Calculations on C10H2I2O2S2 (P21/c, #14) (1.5 GPa) with HSE06+D3(BJ) yield a calculated smallest direct gap of 1.406 eV and a reciprocal of the direction-averaged inverse hole effective mass of 1.040 m₀.

With r2SCAN+D3(BJ), we obtain for SiCl4 (I-43m) (at 1 GPa) a calculated smallest direct gap of 6.457 eV.

With r2SCAN+D3(BJ), we obtain for Ga5Al3Se7S (P3m1, #156) a calculated smallest direct gap of 1.246 eV.

Calculations on PtSn4S10 (P-3m1, #164) with r2SCAN+rVV10 yield a calculated smallest direct gap of 1.665 eV.

With WC, we obtain for Mg2CdZnO4 (Pm, #6) (ε = +1.6% along [100], all other strain components zero) a calculated smallest direct gap of 1.356 eV.

Calculations on ordered Rb0.5K0.5P3 (I422, #97) with GW (G0W0 from r2SCAN) yield a calculated smallest direct gap of 2.219 eV.

Calculations on TlHgF3 (Pm-3m, #221) with PBEsol yield a calculated smallest direct gap of 3.532 eV.

With HSE06, we obtain for SbPbF7 (P-1, #2) (1 GPa) a calculated smallest direct gap of 5.521 eV and a reciprocal of the direction-averaged inverse hole effective mass of 2.831 m₀.

Calculations on GeSbF5 (P1, #1) with HSEsol yield a calculated smallest direct gap of 5.507 eV.

With r2SCAN, we obtain for Al5InSb2As4 (P3m1, #156) a calculated smallest direct gap of 0.968 eV.

With PBEsol, we obtain for BaCdTiSe4 (P21/m, #11) (+1% isotropic strain within the (100) plane) a calculated smallest direct gap of 1.412 eV.

With GW (G0W0 from PBEsol), we obtain for InGaSSe (Pmn21, #31) (+2% isotropic strain within the (001) plane) a calculated smallest direct gap of 2.195 eV.

With M06-2X, we obtain for K5PdAgO2 (P4/mmm, #123) (under uniaxial strain of +1% in the [001] direction) (remark: doubtful) a calculated smallest direct gap of 3.327 eV.

Calculations on rhombohedral perovskite potassium niobate with HSE06 yield a calculated smallest direct gap of 4.884 eV, a Voigt–Reuss–Hill shear modulus of 36.92 GPa, a modulus of elasticity (Hill average) of 100.1 GPa, an elastic modulus C11 of 225.4 GPa, an elastic modulus C12 of 80.48 GPa and an elastic modulus C13 of 51.49 GPa.

With r2SCAN, we obtain for Rb2Se5 (C2/m) (on the lattice of K2Se5) a calculated smallest direct gap of 1.285 eV.

Calculations on ZrGeO4 (zirconium germanate) (P4/nbm, #125) with DSH yield a calculated smallest direct gap of 6.628 eV.

Calculations on ordered Mg0.5Hg0.5S (P3m1, #156) with DD-r2SCANH yield a calculated smallest direct gap of 2.157 eV.

With evGW0@r2SCAN, we obtain for Ba4Sr3MgSn4 (Pm) a calculated smallest direct gap of 0.343 eV.

Calculations on Ag2SnSe2Te (Cmc21, #36) (0.5 GPa) with r2SCAN yield a calculated smallest direct gap of 0.248 eV.

Calculations on K2Sb2TeSe3 (P1) with B3LYP yield a calculated smallest direct gap of 2.319 eV.

With r2SCAN+D4+SOC, we obtain for C4H9NO4Se (Pc) a calculated smallest direct gap of 4.324 eV.

Calculations on MgHg2Be2Se5 (I-4m2, #119) with B3LYP yield a calculated smallest direct gap of 2.057 eV.

Calculations on O (Cmcm) with DD-RSH-CAM yield a calculated smallest direct gap of 2.519 eV.

With r2SCANh, we obtain for In4AlP3Bi2 (I-4m2, #119) a calculated smallest direct gap of 0.152 eV.

With HLE17, we obtain for In2ZrCl6 (R-3) a calculated smallest direct gap of 2.809 eV.

Calculations on Y2S2Se (R-3m) with r2SCAN+D3(BJ) yield a calculated smallest direct gap of 3.219 eV.

Calculations on CsKNaAs (P-3m1, #164) (fixed CsKNaP cell) with r2SCAN0 yield a calculated smallest direct gap of 1.806 eV.

With CAM-B3LYP, we obtain for Mg3P2O8 (Cmce) a calculated smallest direct gap of 10.91 eV.

With HSE06, we obtain for BaB2O3F2 (P31m, #157) (fixed PbB2O3F2 cell) a calculated smallest direct gap of 9.809 eV and a reciprocal of the direction-averaged inverse hole effective mass of 1.810 m₀.

Calculations on Cs4Sn2Cl4IBr3 (Amm2, #38) with DD-RSH-CAM yield a calculated smallest direct gap of 2.814 eV and a median optical transition energy of 7.913 eV.

Calculations on Ga6AlPSb6 (Imm2) with HISS yield a calculated smallest direct gap of 1.356 eV and a reciprocal of the direction-averaged inverse hole effective mass of 0.203 m₀.

With MVS, we obtain for KNa2YCl6 (R3, #146) (+1.5% isotropic strain within the (0001) plane) a calculated smallest direct gap of 6.308 eV.